Computed values

With PBEsol, we obtain for chromium at the [1-10] tilt Σ3 (111) symmetric coincidence-site-lattice grain boundary in BCC Mo (areal solute density 1/0.69 nm⁻²) (remark: the same calculation in r2SCAN missed its lab check) a ΔE_seg for the most stable segregation site, bulk Mo substitutional reference (negative = attractive) of -0.66 eV.
Calculations on argon at the coincidence-lattice interface between the (110) face of Mo and the (001) face of TiN (solute on an Mo site 2.5 Å from the interface, one per 0.84 nm², 12:10 cell match, 26.2° rotation, TiN strain -1.9% and -4.1%) with r2SCAN (remark: not checked against measurements; an idealized interface, with no sites tried inside the TiN) yield a segregation energy relative to a substitutional site in bulk Mo (negative = favorable segregation) of -2.39 eV.
Calculations on interfacial Ag in the Mo(110)/SiO2(0001) coincidence interface (crystalline SiO2, α-quartz structure, O-terminated) (one solute atom per 1.19 nm², with SiO2 strained -0.9% and -4.3% to fit a 17:6 surface-cell match at 4.7° rotation) with r2SCAN (remark: not checked against measurements; an idealized interface, with no sites tried inside the SiO2; the partner has distorted) yield a ΔE_seg for the most stable segregation site, bulk Mo substitutional reference (negative = attractive) of -1.82 eV.
With r2SCAN, we obtain for Mg at the coincidence interface of Mo(110) with N-terminated WC-type TaN(0001) (substituting on the most open Mo site, one solute atom per 1.05 nm², matched at 15:14 surface cells, rotated by 0.4°, TaN strained by 1.4% and -0.7%) (remark: not checked against measurements; an idealized interface, with no sites tried inside the TaN) a segregation energy relative to a substitutional site in bulk Mo (negative = favorable segregation) of -0.02 eV.
With r2SCAN, we obtain for scandium at the coincidence-lattice interface of molybdenum (110) with the aluminum-terminated (0001) face of α-phase Al2O3 (substitutional at the Mo site under greatest compression, 0.77 nm² per solute, 11:4 supercell matching, rotation 7.1°, in-plane strain in Al2O3 of 2.4% and -3.9%) (remark: not checked against measurements; an idealized interface, with no sites tried inside the Al2O3; the cell's two interfaces act on each other across the thin layer) a segregation energy relative to a substitutional site in bulk Mo (negative = favorable segregation) of -1.29 eV.